DFT results

At the r2SCAN level, an O vacancy with added NH near the interface of amorphous SiO2 on amorphous InGaZnO4 (2.2 Å into the amorphous InGaZnO4 from interface 1) (remark: one site in one model; shallow levels aren't counted; the passivant doesn't stay bonded at the defect; a nearby site is lower; a lower state of another sort isn't counted; includes a wider rearrangement of the stack; a more oxidized form may be more stable) shows a stable charge with the Fermi level at the VBM of amorphous InGaZnO4 of 6 e and a stable charge with the Fermi level at the CBM of amorphous InGaZnO4 of 0.00 e.